Computed values

orthorhombic IrPdGe₂ (Pmn2₁) by LAK → DOS near E_F (about ±0.4 eV) 0.193 states/eV per atom
orthorhombic Sc₄As₃Te (Cmmm), substitutional Mo impurity at the Sc site (next to 5 As and 1 Te), substitution level 1/16 by hybrid DFT (HSE06) → DOS near E_F (about ±0.4 eV) 0.237 states/eV per atom
tetragonal Mg₄CuO₅ (I4/mmm) by DFT (PBEsol) → DOS near E_F (about ±0.4 eV) 0.173 states/eV per atom, spin polarization around the Fermi energy -28.61 %, maximum site-projected spin moment 0.490 Bohr magnetons
Zr3SSe3Te2 (P3m1), Sb substituting for Te (site 1 of 2), 1 in 8 by HSE06+D3(BJ) → DOS near E_F (about ±0.4 eV) 0.164 states/eV per atom
monoclinic Hf₂ZrV₂Se₁₀ (C2/m), substitutional P impurity at the Se site (next to 2 Hf and 1 V), 10% P doping by r2SCAN+D3(BJ) → DOS near E_F (about ±0.4 eV) 0.361 states/eV per atom, spin polarization around the Fermi energy 51.86 %, cell spin magnetic moment 1.475 Bohr magnetons, maximum site-projected spin moment 1.502 Bohr magnetons
tetragonal Sc₂IrO₆ (P4₂/mnm), substitutional Yb impurity at the Sc site, substitution level 1/8 by optB86b-vdW → DOS near E_F (about ±0.4 eV) 0.622 states/eV per atom
shandite-type Pd₃Pb₂Se₂ by r2SCAN+SOC → DOS near E_F (about ±0.4 eV) 0.366 states/eV per atom
tetragonal TiW₂ (I4/mmm), neutral interstitial O atom, 27 atoms/cell by PBEsol+U → DOS near E_F (about ±0.4 eV) 0.770 states/eV per atom
tetragonal LaCo₂SiP (I4mm), neutral interstitial O atom, 25 atoms/cell by DFT (PBEsol) → DOS near E_F (about ±0.4 eV) 0.672 states/eV per atom, spin polarization around the Fermi energy 13.82 %, cell spin magnetic moment 5.349 Bohr magnetons, maximum site-projected spin moment 0.729 Bohr magnetons
orthorhombic Sr₄TiRuO₈ (Cmmm) by DFT (r2SCAN) → DOS near E_F (about ±0.4 eV) 0.202 states/eV per atom, spin polarization around the Fermi energy -99.03 %, alloy formation enthalpy from the I4/mmm parent compounds Sr₂TiO₄ and Sr₂RuO₄ -18.86 meV per atom
rhombohedral ordered W₁.₅Mo₁.₅Al (R32) by vdW-DF-cx → DOS near E_F (about ±0.4 eV) 0.408 states/eV per atom
RhPO5 (C2/c), neutral O vacancy (site 1 of 3), 28-atom cell by DFT (PBEsol) → DOS near E_F (about ±0.4 eV) 0.484 states/eV per atom, spin polarization around the Fermi energy -11.64 %, cell spin magnetic moment 2.896 Bohr magnetons, maximum site-projected spin moment 0.524 Bohr magnetons
orthorhombic Nb₅SnGe₂ (Fmmm), neutral Nb-on-Sn antisite, 32 atoms/cell by hybrid DFT (HSE06) → DOS near E_F (about ±0.4 eV) 0.376 states/eV per atom
cubic LaCu₃O₄ (Pm-3n), substitutional Zn impurity at the Cu site, substitution level 1/12 by DFT (PBEsol) → DOS near E_F (about ±0.4 eV) 0.376 states/eV per atom
orthorhombic AuCl₂ (Cmce) by r2SCAN+D3(BJ) → DOS near E_F (about ±0.4 eV) 0.467 states/eV per atom
tetragonal Ti₄IrAu (P4/mmm) by hybrid DFT (HSE06) → DOS near E_F (about ±0.4 eV) 0.339 states/eV per atom
Nb5TiC6 (C2/m) by DFT (r2SCAN) → DOS near E_F (about ±0.4 eV) 0.322 states/eV per atom
trigonal InAl₅N₃P₃ (P3m1) by HSE12+SOC → DOS near E_F (about ±0.4 eV) 0.041 states/eV per atom
TaN (P-62m), Zn substituting for Ta (6-fold site), 1 in 18 by hybrid DFT (HSE06) → DOS near E_F (about ±0.4 eV) 0.131 states/eV per atom
monoclinic Ca₆NiRhCu₂ (Pm) by DFT (r2SCAN) → DOS near E_F (about ±0.4 eV) 0.468 states/eV per atom, alloy formation enthalpy from the P21/m parent compounds Ca₃RhCu and Ca₃NiCu 1.739 meV per atom
tetragonal La₂PdZn₄Ga₃ (P-4m2), neutral Ga-on-La antisite, 30 atoms/cell by rev-vdW-DF2 → DOS near E_F (about ±0.4 eV) 0.441 states/eV per atom
B2 PdCu, substitutional Ta impurity at the Pd site, substitution level 1/16 by DFT (PBEsol) (remark: doubtful: the average over energy may be far from the value at the Fermi level itself, and can even change the other way) → DOS near E_F (about ±0.4 eV) 0.487 states/eV per atom
tetragonal YbRu₂P₂ (I4/mmm) by DFT (r2SCAN) (remark: doubtful) → DOS near E_F (about ±0.4 eV) 1.693 states/eV per atom
tetragonal FeIr₃ (P4/mmm), substitutional Sb impurity at the Ir site (site 2 of 2), substitution level 1/24 by DFT (r2SCAN) → DOS near E_F (about ±0.4 eV) 0.879 states/eV per atom, spin polarization around the Fermi energy -2.15 %, maximum site-projected spin moment 3.290 Bohr magnetons
monoclinic Sr₃In₈Sn₃ (C2/m), neutral vacant Sn site (10-fold site), 28 atoms/cell by hybrid DFT (HSE06) → DOS near E_F (about ±0.4 eV) 0.347 states/eV per atom
monoclinic Zr₆NbMoC₈ (C2/m), substitutional S impurity at the C site (site 2 of 4), substitution level 1/24 by r2SCAN-L (remark: doubtful: the cell's symmetry or starting geometry may have kept it from a lower structure) → DOS near E_F (about ±0.4 eV) 0.256 states/eV per atom
rhombohedral TlCoF₆ (R-3), substitutional Ir impurity at the Co site, substitution level 1/4 by hybrid DFT (HSE06) → DOS near E_F (about ±0.4 eV) 0.142 states/eV per atom, spin polarization around the Fermi energy -100 %, cell spin magnetic moment 12 Bohr magnetons, maximum site-projected spin moment 3.218 Bohr magnetons
Mg9LaSc2 (C2/m), neutral Mg vacancy (10-fold site), 36-atom cell by hybrid DFT (HSE06) → DOS near E_F (about ±0.4 eV) 0.694 states/eV per atom
hexagonal ScHfZr₆ (P-6m2) by DFT (r2SCAN) → DOS near E_F (about ±0.4 eV) 0.852 states/eV per atom
orthorhombic La₄AlSn₃ (Pmm2), neutral vacant La site (next to 1 Al and 6 Sn), 32 atoms/cell by hybrid DFT (HSE06) → DOS near E_F (about ±0.4 eV) 0.628 states/eV per atom
tetragonal Cs₂TcBr₄I₂ (I4/mmm), neutral vacant Tc site, 36 atoms/cell by DFT (r2SCAN) (remark: doubtful: a missing or small moment may come from starting with too little spin, or none) → DOS near E_F (about ±0.4 eV) 0.786 states/eV per atom
trigonal Hf₂NbS₃Te₃ (P3m1), substitutional Bi impurity at the Te site (site 2 of 3), substitution level 1/12 by HSE06+D3(BJ) → DOS near E_F (about ±0.4 eV) 0.368 states/eV per atom